| Compound | Case | Functional | Remark | Result |
|---|---|---|---|---|
| Si vacancy near the SiO2/4H-SiC(1-100) interface | 1.9 Å into the 4H-SiC from interface 1, at a site bonded to 4 C | HSE06 | one site in one model; the defect moves or rebonds away from this site; its rebonding leaves an atom further out short of a bond; a broken-symmetry spin state; this method missed its lab check | defect level (+1/0) above E_V of 4H-SiC 1.82 eV; ε(+1/0) relative to the conduction band minimum of 4H-SiC, measured downward 1.31 eV; Fermi level above the amorphous SiO2 VBM at which charge states +1 and 0 have equal formation energy 3.97 eV; thermodynamic transition level (+1/0), energy below the conduction band minimum of amorphous SiO2 3.50 eV |
| C interstitial near the Al2O3/4H-SiC(0001) interface | 0.5 Å into the amorphous Al2O3 from interface 2, the C face, (000-1), of 4H-SiC against Al2O3, bonded to 1 C + 3 Si at charge +2, bonded to 2 Al + 1 C + 1 Si at charge -4 | HSE06 | one site in one model; includes a wider rearrangement of the stack; involves a charge that breaks a bond of the interface's own; not converged with the cell's size; this method missed its lab check | defect level (0/-2) above E_V of 4H-SiC 1.49 eV; ε(0/-2) relative to the conduction band minimum of 4H-SiC, measured downward 1.65 eV; Fermi level above the amorphous Al2O3 VBM at which charge states 0 and -2 have equal formation energy 3.89 eV; thermodynamic transition level (0/-2), energy below the conduction band minimum of amorphous Al2O3 1.54 eV |